Calculated properties

amorphous SiO2 with 4.1 Si-CH3 per nm², C atom (in a molecule with no bond to the surface; bonded to H and 2 N; C-N 1.32 to 1.34 Å) of intact adsorbed 1,2,4-triazole, coverage 0.69 per nm²
functional: HSE06 ΔSCF on r²SCAN+rVV10 geometries
remark: not checked against measurements; one small patch, and a learned potential made the glass
core-level C 1s binding-energy shift (relative to C bonded to H and 2 N in gaseous triazole, 1.32 and 1.34 Å from its heavy neighbours): -1.75 eV

adsorbate-free Mo(110), C atom (bonded to 2 H and 2 C) of intact adsorbed (2,4-dimethylpentadienyl)(ethylcyclopentadienyl)ruthenium, adsorbed at an areal density of 0.89/nm²
functional: PBEsol ΔSCF on r²SCAN+rVV10 geometries
remark: not checked against measurements; partly dissociated, with a bond stretched by over 18%; the hole is probably overscreened in this small cell; a charge-transfer final state, so the main line may lie higher
core-level C 1s binding-energy shift (relative to C bonded to 2 H and 2 C in gaseous Ru(EtCp)(dmpd), after adding the adsorbate-free surface's work function): -0.07 eV

Ir(111), with a quarter layer of O in fcc hollows (2×2), C atom (in C4H10Al; bonded to 2 H, C and Al) of reacted AlEt3 (split into C4H10Al (on Ir and O) and C2H5 (on O)), coverage 0.98 per nm²
functional: RPBE ΔSCF on r²SCAN+rVV10 geometries
remark: not checked against measurements; other products may be lower
core-level C 1s binding-energy shift (relative to C bonded to 2 H, C and Al in gaseous AlEt3, after adding the adsorbate-free surface's work function): -0.67 eV

HfO₂(1̄11) (monoclinic, clean surface), C atom (in C4H10N; bonded to N and 3 C) of reacted SiH2(NHtBu)2 (split into C4H12NSi (on Hf and O) and C4H10N (on Hf)), adsorbed at an areal density of 0.76/nm²
functional: r²SCAN ΔSCF on r²SCAN+rVV10 geometries
remark: not checked against measurements; other products may be lower
core-level C 1s binding-energy shift (relative to C bonded to N and 3 C in gaseous SiH2(NHtBu)2): -0.50 eV
initial-state part of the C 1s shift (relative to C bonded to N and 3 C in gaseous SiH2(NHtBu)2): 0.63 eV
final-state (screening) part of the C 1s shift (relative to C bonded to N and 3 C in gaseous SiH2(NHtBu)2): -1.13 eV

(1̄11)-oriented monoclinic ZrO₂ after surface hydroxylation (4.5 × 10¹⁴ OH/cm² in bridging sites), C atom (in C3H5O2; bonded to 3 H and C) of reacted EtCOOH (split into C3H5O2 (on Zr) and H (on O)), adsorbed at an areal density of 0.75/nm²
functional: r²SCAN ΔSCF on r²SCAN+rVV10 geometries
remark: not checked against measurements; other products may be lower
core-level C 1s binding-energy shift (relative to C bonded to 3 H and C in gaseous EtCOOH): -1.38 eV
initial-state part of the C 1s shift (relative to C bonded to 3 H and C in gaseous EtCOOH): -0.19 eV
final-state (screening) part of the C 1s shift (relative to C bonded to 3 H and C in gaseous EtCOOH): -1.19 eV

Ru(0001) with one hcp-bound O atom per four top-layer Ru atoms (2×2 periodicity), C atom (bonded to 2 H, C and Ru, and to Ru of the surface) of intact adsorbed (2,4-dimethylpentadienyl)(ethylcyclopentadienyl)ruthenium, adsorbed at an areal density of 0.99/nm²
functional: RPBE ΔSCF on r²SCAN+rVV10 geometries
remark: not checked against measurements
core-level C 1s binding-energy shift (relative to C bonded to 2 H, C and Ru in gaseous Ru(EtCp)(dmpd), after adding the adsorbate-free surface's work function): 0.11 eV

clean Si(100)-p(2×2) surface with asymmetric dimers, C atom (in C6H18N3Sn; bonded to 3 H and N; one of 6 alike) of reacted Sn(NMe2)4 (split into C6H18N3Sn (on Si) and C2H6N (on Si)), adsorbed at an areal density of 0.85/nm²
functional: HSE06 ΔSCF on r²SCAN+rVV10 geometries
remark: not checked against measurements; other products may be lower
carbon 1s binding energy minus that of carbon bonded to 3 hydrogen atoms and one nitrogen atom in gaseous Sn(NMe2)4: -0.15 eV

β-Si₃N₄ (0001) facet functionalized with NH₂ at 6.0/nm² and NH at 6.0/nm², C atom (bonded to 3 H and Zn; one of 2 alike) of intact adsorbed ZnMe2, adsorbed at an areal density of 0.67/nm²
functional: HSE06 ΔSCF on r²SCAN+rVV10 geometries
remark: not checked against measurements
core-level C 1s binding-energy shift (relative to C bonded to 3 H and Zn in gaseous ZnMe2): -2.37 eV